First-principles data

Task: estimate the r2SCAN+rVV10 with HSE06 band edges result for the Nb<sub>2</sub>Se<sub>9</sub>(001)/Cs<sub>2</sub>S(001) heterointerface.
Answer: valence band offset ΔE<sub>v</sub> (positive if lower in Cs<sub>2</sub>S) -0.55 eV and conduction band offset ΔE<sub>c</sub> (positive if lower in Cs<sub>2</sub>S) -2.28 eV

Q: What does r2SCAN+rVV10 give for Cu(001)/W-terminated W<sub>2</sub>B(001)?
A: The W<sub>sep</sub> is 4.11 J/m^2, the adhesion energy W<sub>ad</sub> (capped at twice the metal's surface energy) is 4.04 J/m^2, the angle of contact is 0 degrees and the film–substrate separation is 2.07 Å.

Task: estimate the HSE06+SOC result for a GaAs<sub>0.9375</sub>Sb<sub>0.0625</sub>/Al<sub>0.4375</sub>Ga<sub>0.5625</sub>As heterostructure, (110) orientation, at the in-plane lattice constant of GaAs.
Answer: conduction band offset ΔE<sub>c</sub> (positive if lower in GaAs<sub>0.9375</sub>Sb<sub>0.0625</sub>) 0.410 eV, valence band offset ΔE<sub>v</sub> (positive if lower in Al<sub>0.4375</sub>Ga<sub>0.5625</sub>As) 0.365 eV, calculated band gap E<sub>g</sub> of GaAs<sub>0.9375</sub>Sb<sub>0.0625</sub> 1.146 eV and calculated band gap E<sub>g</sub> of Al<sub>0.4375</sub>Ga<sub>0.5625</sub>As 1.921 eV

Q: What does r2SCAN+rVV10 give for fcc Co(110)/SrN<sub>6</sub>(011) (remark: this method failed a lab check: work of separation)?
A: The W<sub>sep</sub> is 1.06 J/m^2.

Task: estimate the r2SCAN+rVV10 with HSE06 band edges result for InVO<sub>4</sub>(010) with a Hf(0001) overlayer (remark: this method failed a lab check: a barrier's change between two metals on one substrate).
Answer: electron Schottky barrier 1.23 eV and hole Schottky barrier 3.42 eV

Q: What does r2SCAN+rVV10 give for P-3m1 Rb2PtC2(10-10) on P-4m2 CdZnTe2(100) [zincblende (110)]?
A: The W<sub>sep</sub> is 0.21 J/m^2, the minimum atom–atom distance between film and substrate is 3.62 Å and the interface dipole (ID) is -1.64 eV.

Q: What does DFT-r2SCAN give for a-SiO<sub>2</sub> with an Al<sub>3</sub>In metal gate (remark: a learned potential made the glass)?
A: The EWF is 4.027 eV, the work function of the metal surface exposed by separating the interface is 4.072 eV and the unrelaxed work of separation is 0.496 J/m^2.

Task: estimate the r2SCAN+rVV10 with HSE06 band edges result for a vertical MoTeSe/PtSSe heterostructure of monolayers.
Answer: conduction band offset ΔE<sub>c</sub> (positive if lower in PtSSe) -0.255 eV

Task: estimate the r2SCAN+rVV10 with HSE06 band edges result for SrGa<sub>2</sub>Te<sub>4</sub>(010) with a MgAg(100) overlayer (remark: this method failed a lab check: a barrier's change between two metals on one substrate).
Answer: electron Schottky barrier -0.02 eV and hole Schottky barrier 0.87 eV

Q: What does dielectric-dependent PBE0 give for a-Si<sub>0.8</sub>Sr<sub>0.2</sub>O<sub>1.8</sub>/SiGe (remark: a learned potential made the glass; this method failed its lab check)?
A: The calculated insulator band gap is 8.194 eV.

Task: estimate the r2SCAN+rVV10 result for HoMg(110)/TaSb<sub>2</sub>(20-1).
Answer: W<sub>sep</sub> 2.33 J/m^2, minimum atom–atom distance between film and substrate 2.76 Å and junction contact potential -1.12 eV

Q: What does r2SCAN+rVV10 give for P63/mmc Ti2AlN(0001) on Fd-3m CoAl2O4(111) (remark: this method failed a lab check: work of separation)?
A: The W<sub>sep</sub> is 3.04 J/m^2.

Task: estimate the DFT-r2SCAN result for a-ZrO<sub>2</sub> with a largely disordered BePt metal gate, with 7 O/nm² at the interface (remark: a learned potential made the glass; this method failed its lab check).
Answer: EWF 4.623 eV

Q: What does a dielectric-dependent hybrid+SOC give for a β-AlIn<sub>0.5</sub>Ga<sub>0.5</sub>O<sub>3</sub>/β-Al<sub>0.25</sub>Ga<sub>1.75</sub>O<sub>3</sub> heterostructure, (−201) orientation, at the in-plane lattice constant of β-Ga<sub>2</sub>O<sub>3</sub> (remark: this method failed a lab check: barrier for holes)?
A: The valence band offset ΔE<sub>v</sub> (positive if lower in β-Al<sub>0.25</sub>Ga<sub>1.75</sub>O<sub>3</sub>) is 0.251 eV.

Q: What does r2SCAN+rVV10 give for W(110)/WB(110)?
A: The W<sub>sep</sub> is 4.80 J/m^2, the adhesion energy W<sub>ad</sub> (capped at twice the metal's surface energy) is 4.80 J/m^2, the angle of contact is 77 degrees and the film–substrate separation is 1.76 Å.

Task: estimate the dielectric-dependent PBE0 result for a-GeO<sub>2</sub>/InAlAs<sub>2</sub> (remark: a learned potential made the glass; this method failed its lab check).
Answer: calculated insulator band gap 6.645 eV